First-principles data

fifth transition state in the aqueous cleavage of the Si-N bond of Si(NH2)F2-NH2 (a cluster model of silicon nitride) by H3PO4, 3 further explicit waters, etchant at 1 mol/L, associative path; at this point: 2 H transfers; ωB97M-V/SMD//B3LYP-D4; Wiberg index of the scissile Si–N bond to the leaving group 0.49; q_IAO(central Si) 1.89 e; IAO charge q(N) of the leaving atom -0.77 e
the third transition state in the aqueous cleavage of the Si-N bond of Si(NH2)3-NHSi(NH2)3 (a cluster model of silicon nitride) by F⁻, 3 further explicit waters, etchant at 1 mol/L, associative path; at this point: Si-N breaks; ωB97M-V/SMD//B3LYP-D4; Wiberg index of the scissile Si–N bond to the leaving group 0.11; q_IAO(central Si) 1.83 e; IAO charge q(N) of the leaving atom -1.03 e
second transition state in the aqueous cleavage of the Si-N bond of SiF-NH at a corner of the cage Si4(NH)6, whose other corners bear H (a cluster model of silicon nitride) by HF2⁻, 3 further explicit waters, etchant at 1 mol/L, associative path; at this point: Si-N breaks; ωB97M-V/SMD//B3LYP-D4; Wiberg index of the scissile Si–N bond to the leaving group 0.18; q_IAO(central Si) 1.90 e; IAO charge q(N) of the leaving atom -1.00 e
first intermediate of aqueous Si-N bond cleavage by H2O, assisted by H3PO4, in Si(OH)3-NH2 (silicon nitride cluster model), 3 further explicit waters, etchant at 1 mol/L, associative path; at this point: adduct; ωB97M-V/SMD//B3LYP-D4; Wiberg index of the scissile Si–N bond to the leaving group 0.46; q_IAO(central Si) 1.87 e; IAO charge q(N) of the leaving atom -0.76 e
third transition state in the aqueous cleavage of the Si-N bond of Si(OH)2F-NHSiH3 (a cluster model of silicon nitride) by water, 3 further explicit waters, in pure water, associative path; at this point: H transfer; ωB97M-V/SMD//B3LYP-D4; Wiberg index of the scissile Si–N bond to the leaving group 0.60; q_IAO(central Si) 1.88 e; IAO charge q(N) of the leaving atom -1.10 e
fourth transition state in the aqueous cleavage of the Si-N bond of Si(NH2)2-NH in the ring Si(NH2)2NH(SiH2NH)2 (a cluster model of silicon nitride) by water (helped by H3PO4), 3 further explicit waters, etchant at 1 mol/L, associative path; at this point: H transfer; ωB97M-V/SMD//B3LYP-D4; Wiberg index of the scissile Si–N bond to the leaving group 0.46; q_IAO(central Si) 1.75 e; IAO charge q(N) of the leaving atom -0.95 e
second transition structure in the reaction where HF cleaves the Si–N bond of Si(NHSiH3)2F–NHSiH3 (a molecular model of silicon nitride) in water, 3 further explicit waters, etchant at 1 mol/L, associative path; at this point: H transfer; ωB97M-V/SMD//B3LYP-D4; Wiberg index of the scissile Si–N bond to the leaving group 0.63; q_IAO(central Si) 1.82 e; IAO charge q(N) of the leaving atom -1.09 e
first transition state in the aqueous cleavage of the Si-N bond of Si(NH2)2F-NHSiH3 (a cluster model of silicon nitride) by F⁻, 1 further explicit water, etchant at 1 mol/L, associative path; at this point: Si-F forms; ωB97M-V/SMD//B3LYP-D4; Wiberg index of the scissile Si–N bond to the leaving group 0.76; q_IAO(central Si) 1.84 e; IAO charge q(N) of the leaving atom -1.21 e; Wiberg index of the developing Si···F bond 0.09
the first transition state in the aqueous cleavage of the Si-N bond of Si(NH2)3-NH2 (a cluster model of silicon nitride) by water (helped by acetic acid), 3 further explicit waters, etchant at 1 mol/L, associative path; at this point: Si-O forms; ωB97M-V/SMD//B3LYP-D4; Wiberg index of the scissile Si–N bond to the leaving group 0.50; q_IAO(central Si) 1.73 e; IAO charge q(N) of the leaving atom -0.78 e; Wiberg index of the developing Si···O bond 0.20
second intermediate in the aqueous cleavage of the Si-N bond of SiF3-N(SiH3)2 (a cluster model of silicon nitride) by HO2⁻ (keeping its O-O bond), 3 further explicit waters, etchant at 1 mol/L, associative path; at this point: adduct; ωB97M-V/SMD//B3LYP-D4; Wiberg index of the scissile Si–N bond to the leaving group 0.61; q_IAO(central Si) 1.89 e; IAO charge q(N) of the leaving atom -1.33 e
first transition state of the Si-N bond-breaking wet-etch reaction of Si(NH2)(OH)2-NHSiH3 (SiN_x cluster model) with aqueous OH⁻, 3 further explicit waters, etchant at 1 mol/L, associative path; at this point: Si-O forms; ωB97M-V/SMD//B3LYP-D4; Wiberg index of the scissile Si–N bond to the leaving group 0.75; q_IAO(central Si) 1.83 e; IAO charge q(N) of the leaving atom -1.20 e; Wiberg index of the developing Si···O bond 0.14
the third intermediate in the aqueous cleavage of the Si-N bond of Si(NH2)3-NHBH2 (a cluster model of SiBN) by HF with H3O⁺, 3 further explicit waters, etchant at 1 mol/L, its parts already together, associative path; at this point: adduct; ωB97M-V/SMD//B3LYP-D4; Wiberg index of the scissile Si–N bond to the leaving group 0.75; q_IAO(central Si) 1.78 e; IAO charge q(N) of the leaving atom -0.95 e; WBI(Si–O, new bond) 0.78